Simulation summary

Within r2SCAN, a Si dangling bond (backed by two Si and one Ge, a model of the Pb1 centre) with added OH near the interface of Si0.75Ge0.25(001)/SiO2 interface with Si0.75Ge0.25 pseudomorphically strained to Si (1.0 Å into the Si0.75Ge0.25 from interface 1) (remark: one site in one model; shallow levels aren't counted; a lower structure may be missing) is found to have a charge state stable throughout the band gap of Si0.75Ge0.25 of 0.00 e.
a Si vacancy near the interface of HfO2/SiO2 on Si0.75Ge0.25(001) strained to Si (1.7 Å into the Si0.75Ge0.25 from interface 1, the upper (001) face of Si0.75Ge0.25 against SiO2, at a site bonded to 1 Ge + 3 Si) was studied in TASK (remark: one site in one model; shallow levels aren't counted; a nearby site is lower; a lower state of another sort isn't counted; includes a wider rearrangement of the stack), where its charge state stable throughout the band gap of Si0.75Ge0.25 equals -4 e.